Computed values

Formula	System	Theory	Remark	Result
WCl5 adsorbed on amorphous SiO2 with 4.1 Si-CH3 per nm²	coverage 0.69 per nm², intact	r2SCAN+rVV10	one small patch, and a learned potential made the glass	substrate deformation energy E_def,sub 0.23 eV; adsorbate deformation energy 0.39 eV; interaction energy of the deformed adsorbate and surface -1.20 eV; change in nonlocal dispersion energy on adsorption -0.44 eV; ΔE_ZPE on adsorption 0.03 eV; highest harmonic vibrational frequency of the adsorbate 405 cm⁻¹
underdense amorphous InGaZnO4 of density 4.75 g/cm³	O atom (bonded to 1 In, 1 Ga and 2 Zn; to 1 Ga and 2 Zn without the defect; 2.93 Å from the defect) at interstitial H (charge -1; as H on metal; nearest metals Ga at 1.5 Å, Ga at 3.6 Å, Ga at 3.6 Å and Zn at 3.9 Å)	r2SCAN	such values missed their lab check; a learned potential made the glass; usually not the lowest form at this charge; the sign means little, as η is near 1	¹⁷O quadrupolar coupling constant C_Q 2.80 MHz; EFG asymmetry parameter η 0.94
freestanding (101)-oriented HfO2 thin film 6 cation layers thick, cut from the ferroelectric orthorhombic Pca2_1 phase	c as the polar axis, unpassivated	PBEsol on r2SCAN+rVV10 geometries	not checked against measurements; it may have no barrier to the lower form; only metastable	vacuum level difference between the polar faces (positive minus negative) -1.91 eV
CO on θ = 0.25 ML O (hcp hollows, 2×2) on Ru(0001)	undissociated, 0.99 molecules/nm²	rev-vdW-DF2	-	shortest C_ads–Ru_surf bond distance 1.90 Å
clean Si(001)-2×1	reaction SiH2(g) → SiH2* (addition to dangling bonds; the Si atom bridges the two sites) at neighbouring atoms of two dimers in one row (bare Si and bare Si), 2.36 nm² cell	r2SCAN+rVV10	this method missed its lab check on barriers; a lower path may exist; a state with two lone dangling bonds may have a lower, spin-polarized form; a structure isn't fully relaxed	ΔE‡ measured from the infinitely separated reactants -2.57 eV